{"formula": "CaScCuS2Te", "sg": "Cmcm", "case": "neutral Cu-site vacancy (V_Cu), 36-atom cell, μi = μi(pure element)", "xc": "r2SCAN+SOC", "remark": "doubtful: it includes the strain energy of another functional's geometry", "energy of formation [eV]": 0.30}
{"formula": "VTa2NbC4", "sg": "R3m", "case": "neutral Nb-site vacancy (v_Nb), 32-atom cell, μi = μi(pure element)", "xc": "TM", "remark": "doubtful: it includes the strain energy of another functional's geometry", "energy of formation [eV]": 5.06}
{"formula": "SrMg4Pd2", "sg": "P42/mnm", "case": "neutral Mg-site vacancy (V_Mg), 28-atom cell, μi = μi(pure element)", "xc": "GGA-PBEsol", "energy of formation [eV]": 1.45}
{"formula": "La2Ir3NiP4", "sg": "P-4m2", "case": "neutral La-site vacancy (V_La), 40-atom cell, μi = μi(pure element)", "xc": "PET-OMat-S (machine-learned potential)", "energy of formation [eV]": 4.60}
{"formula": "LaIr3Pt2", "sg": "P6/mmm", "case": "neutral Ir-on-Pt antisite (Ir_Pt), 36-atom cell, μi = μi(pure element)", "xc": "HSE06 hybrid DFT", "remark": "doubtful: it includes the strain energy of another functional's geometry", "energy of formation [eV]": 0.83}
{"formula": "TiTaNb2N4", "sg": "P4mm", "case": "neutral Nb-on-Ti antisite, 32-atom cell, from the pure elements", "xc": "GGA-PBEsol", "energy of formation [eV]": 1.34}
{"formula": "Ba2Se3", "sg": "Cmc21", "case": "neutral Se vacancy (site 3 of 3), 30-atom cell, Se-rich", "xc": "BLYP", "remark": "doubtful: it includes the strain energy of another functional's geometry", "energy of formation [eV]": 0.02}
{"formula": "IrPd3Ni4Si8", "sg": "Cm", "case": "neutral Pd vacancy (next to 2 Ni, 2 Pd and 6 Si), 32-atom cell, from the pure elements", "xc": "HSE06 hybrid DFT", "remark": "doubtful: it includes the strain energy of another functional's geometry", "energy of formation [eV]": 2.46}
{"formula": "Sc2In3Ga3N8", "sg": "Cm", "case": "neutral In-on-Ga antisite (site 2 of 3), 32-atom cell, from the pure elements", "xc": "SevenNet-0 (machine-learned potential)", "energy of formation [eV]": 0.97}
{"formula": "TiSnSSe3", "case": "neutral Se-site vacancy (V_Se) (site 5 of 6) in a sheet, 36-atom cell, μi = μi(pure element)", "xc": "SevenNet-l3i5 (machine-learned potential)", "energy of formation [eV]": 0.56}
{"formula": "TaW", "sg": "P-1", "case": "neutral N interstitial (N_i), W-rich limit, 32-atom supercell", "xc": "r2SCAN meta-GGA", "energy of formation [eV]": -2.03}
{"formula": "Y4PdS2", "sg": "Cmcm", "case": "neutral C interstitial, 28-atom cell, from the pure elements", "xc": "HSE06 hybrid DFT", "remark": "doubtful: it includes the strain energy of another functional's geometry", "energy of formation [eV]": 0.18}
{"formula": "Nb7Rh", "sg": "R-3m", "case": "neutral H interstitial (H_i), Nb-rich limit, 32-atom supercell", "xc": "MACE-MPA-0 (machine-learned potential)", "energy of formation [eV]": -0.26}
{"formula": "FeNiAs", "sg": "P31m", "case": "neutral Fe-site vacancy (V_Fe), 27-atom cell, μi = μi(pure element)", "xc": "SevenNet-l3i5 (machine-learned potential)", "remark": "not the ground state", "energy of formation [eV]": -0.42}
{"formula": "Ba2HgAsSb", "sg": "P-1", "case": "neutral As-site vacancy (V_As), 30-atom cell, μi = μi(pure element)", "xc": "SevenNet-0 (machine-learned potential)", "energy of formation [eV]": 1.06}
{"formula": "CaAuAs", "sg": "P63mc", "case": "neutral Ca-site vacancy (V_Ca), 24-atom cell, μi = μi(pure element)", "xc": "PET-OMAD-S (machine-learned potential)", "energy of formation [eV]": 3.58}
{"formula": "LaRh2Cu4", "sg": "I4/mmm", "case": "neutral La-on-Rh antisite, 28-atom cell, from the pure elements", "xc": "SevenNet-l3i5 (machine-learned potential)", "energy of formation [eV]": 1.06}
{"formula": "NbSe2I2", "case": "neutral Nb vacancy in a sheet, 30-atom cell, from the pure elements", "xc": "SCAN+rVV10", "remark": "doubtful: it includes the strain energy of another functional's geometry", "energy of formation [eV]": 4.59}
{"formula": "Ca3IrSn3", "sg": "P-1", "case": "neutral N interstitial (N_i), 28-atom cell, μi = μi(pure element)", "xc": "HSE06 hybrid DFT", "remark": "doubtful: it includes the strain energy of another functional's geometry", "energy of formation [eV]": 0.69}
{"formula": "Sr4PtAg", "sg": "P4/mmm", "case": "neutral Pt self-interstitial (Pt_i), 24-atom cell, μi = μi(pure element)", "xc": "SG4", "remark": "doubtful: it includes the strain energy of another functional's geometry", "energy of formation [eV]": -1.50}
{"formula": "NiAs-type NiPo", "case": "neutral Po-site vacancy (V_Po), Ni-rich limit, 32-atom supercell", "xc": "r2SCAN meta-GGA", "energy of formation [eV]": 1.65}
{"formula": "BaAu2SiSe4", "sg": "I222", "case": "neutral Se vacancy, 32-atom cell, from the pure elements", "xc": "HSE06 hybrid DFT", "remark": "doubtful: it includes the strain energy of another functional's geometry", "energy of formation [eV]": 1.62}
{"formula": "ordered TiMoS3.5Te0.5", "sg": "P3m1", "case": "neutral Te-on-S antisite (Te_S) (site 6 of 7), 36-atom cell, μi = μi(pure element)", "xc": "r2SCAN+D3(BJ)-ATM", "remark": "doubtful: it includes the strain energy of another functional's geometry", "energy of formation [eV]": 1.24}
{"formula": "YAuSi", "sg": "P-6m2", "case": "neutral Si-site vacancy (V_Si), 36-atom cell, μi = μi(pure element)", "xc": "PET-OMAD-S (machine-learned potential)", "energy of formation [eV]": 2.11}
{"formula": "Au3In4Sn2", "sg": "P-3m1", "case": "neutral Sn interstitial, 36-atom cell, from the pure elements", "xc": "GGA-PBEsol", "energy of formation [eV]": 1.74}
{"formula": "Sc8Se", "sg": "P-62m", "case": "neutral Sc interstitial, 27-atom cell, Se-rich", "xc": "vdW-DF3-opt2", "remark": "doubtful: it includes the strain energy of another functional's geometry", "energy of formation [eV]": 2.71}
{"formula": "Na6OTe2", "sg": "P-3m1", "case": "neutral Te self-interstitial (Te_i), 27-atom cell, μi = μi(pure element)", "xc": "MS2", "remark": "doubtful: it includes the strain energy of another functional's geometry", "energy of formation [eV]": 1.03}
{"formula": "V2MoSi", "sg": "Ama2", "case": "neutral Mo-site vacancy (v_Mo), 32-atom cell, μi = μi(pure element)", "xc": "DFT-LDA", "remark": "doubtful: it includes the strain energy of another functional's geometry", "energy of formation [eV]": 3.46}
{"formula": "In3AlPSb3", "sg": "Pmm2", "case": "neutral P interstitial, 32-atom cell, from the pure elements", "xc": "MACE-MPA-0+D3(BJ) (machine-learned potential)", "energy of formation [eV]": 1.32}
{"formula": "YNiSn", "sg": "P31m", "case": "neutral Sn-on-Ni antisite (next to 6 Sn and 3 Y), 27-atom cell, from the pure elements", "xc": "GGA-PBEsol", "energy of formation [eV]": 2.23}
{"formula": "Cd2Zn5Te7", "sg": "R3m", "case": "neutral Te-site vacancy (V_Te) (site 2 of 7), 42-atom cell, μi = μi(pure element)", "xc": "r2SCAN+SOC", "remark": "doubtful: it includes the strain energy of another functional's geometry", "energy of formation [eV]": 3.29}
{"formula": "Sn3SiGe4", "sg": "Amm2", "case": "neutral Ge-on-Sn antisite (next to 2 Ge and 2 Sn), 32-atom cell, from the pure elements", "xc": "MACE-MPA-0 (machine-learned potential)", "energy of formation [eV]": -0.18}